Li2ZnW2O8 (P-1) / r2SCAN / nearest neighbours (W–O) 1.76 Å / nearest neighbours (Li–O) 1.98 Å / nearest neighbours (Zn–O) 2.03 Å
Al7 Pd5 Y1 (Imm2) / r2SCAN / nearest neighbours (Pd–Al) 2.49 Å / nearest neighbours (Al–Al) 2.61 Å / nearest neighbours (Y–Al) 2.96 Å
Ca3 Y1 (P-6m2) / r2SCAN / nearest neighbours (Ca–Y) 3.78 Å / nearest neighbours (Ca–Ca) 3.80 Å
Hf2N2Te (Immm) / r2SCAN / nearest neighbours (Hf–N) 2.14 Å / nearest neighbours (Hf–Te) 2.96 Å
V6CrRh (Cmmm) / r2SCAN / nearest neighbours (V–Cr) 2.50 Å / nearest neighbours (V–V) 2.54 Å / nearest neighbours (V–Rh) 2.58 Å
Ir1 Pd1 Ti2 (P4/mmm) / r2SCAN / nearest neighbours (Ti–Ir) 2.73 Å / nearest neighbours (Ti–Pd) 2.73 Å
Hg1 O6 Pb1 Te1 (P-31c) / r2SCAN / nearest neighbours (Te–O) 1.94 Å / nearest neighbours (Pb–O) 2.17 Å / nearest neighbours (Hg–O) 2.40 Å
RbTlWBr6 (P-31c) / r2SCAN+U+rVV10 / nearest neighbours (W–Br) 2.56 Å / nearest neighbours (Tl–Br) 3.29 Å / nearest neighbours (Rb–Br) 3.37 Å
Tl2AgCrBr6 (P21/c) / r2SCAN+U+rVV10 / nearest neighbours (Cr–Br) 2.53 Å / nearest neighbours (Ag–Br) 2.78 Å / nearest neighbours (Tl–Br) 3.29 Å
C10H26Cl2N6NiO8 (P-1) / r2SCAN+rVV10 / nearest neighbours (H–O) 0.97 Å / nearest neighbours (N–H) 1.01 Å / nearest neighbours (H–C) 1.08 Å / nearest neighbours (C–O) 1.25 Å / nearest neighbours (N–C) 1.33 Å / nearest neighbours (Ni–O) 2.03 Å
Ag3 Ge1 P7 (P21/m) / r2SCAN / nearest neighbours (P–P) 2.18 Å / nearest neighbours (Ge–P) 2.44 Å / nearest neighbours (Ag–P) 2.49 Å
Ag1 Cl6 Mg1 Tl1 (P-31c) / r2SCAN+rVV10 / nearest neighbours (Mg–Cl) 2.50 Å / nearest neighbours (Tl–Cl) 2.61 Å / nearest neighbours (Ag–Cl) 2.73 Å